First-principles data

Crystal; Symmetry; Functional; Largest atom-resolved magnetic moment [μB]; Saturation magnetisation μ_0M_s [T]; Magnitude of the spin polarisation of the Fermi-level density of states [%]; Lowest energy among non-FM spin configurations, referenced to FM [meV per magnetic atom]; experiment
PuNi3-type GdFe₃; R3̄m; r²SCAN; 7.58; 0.11; 54; -150; saturation moment per atom 0.468 μB